Simulation summary

Tl2Ag2PdO6 in C2/m
functional: r2SCAN meta-GGA
effective mass of electrons: 0.51 m_e

C12H12Cl3NO2 in P-1, no. 2
functional: r²SCAN+rVV10
effective mass of electrons: 20.00 m_e

VAl2O5 in Cmcm, no. 63
functional: r²SCAN+U
effective mass of electrons: 2.50 m_e

MgCaSi in F-43m, no. 216
functional: r2SCAN meta-GGA
effective mass of electrons: 0.39 m_e

PuK2Cl6 in P-1, no. 2
functional: r²SCAN+rVV10
effective mass of electrons: 29.00 m_e

VF4 in P2_1/c, no. 14
functional: r²SCAN+U+rVV10
effective mass of electrons: 19.00 m_e

SrLiK2Cl5 in Cmc2_1, no. 36
functional: r²SCAN+rVV10
effective mass of electrons: 0.86 m_e

cubic AlPrO3
functional: r2SCAN meta-GGA
effective mass of electrons: 0.42 m_e